Simulation summary

compound, space group, case, method, remark, surface energy per unit area [J/m²]
W4Co2C, Fd-3m, (100) surface, DFT (r2SCAN), -, 3.7
NaBC, P6_3/mmc, (0001) facet, r2SCAN+rVV10, may be polar, 1.9
KCs3, P6_3/mmc, (11-20) facet, r2SCAN+rVV10, -, 0.1
Ca7MnRu16O48, P-31m, (0001) surface, DFT (r2SCAN), may be polar, 1.1
SbAsS3, Pnma, (103) facet, r2SCAN+D4, -, 0.2
Fe3Mn5, Cmmm, (001) facet, DFT (r2SCAN), -, 2.0
Cu3Y3Sb4, I-43d, (411) facet, r2SCAN+rVV10, may be polar, 1.3
Cu2ZnIn2S5, Cm, (100) surface, r2SCAN+rVV10, may be polar, 0.8
Be4Ti, I4/mmm, (101) facet, DFT (r2SCAN), perhaps lowered by a distortion, 2.6
YGe2, Cmmm, (170) surface, DFT (PBEsol), -, 0.8
Sr2GdMoO6, P21/c, (11-1) surface, DFT (r2SCAN), -, 1.1
Dy2Se3, Pnma, (101) facet, r2SCAN+rVV10, -, 0.8
perovskite SrIrO3, Pnma, (121) surface, DFT (r2SCAN), -, 1.3
La2Ni3Ir, R-3m, "(02-21) surface, no spin", DFT (r2SCAN), -, 1.2
Ca4SiN4, P2_1/c, (110) facet, DFT (r2SCAN), -, 1.2
Ta8MnLa7O8N16, P1, (001) facet, DFT (r2SCAN), -, 1.5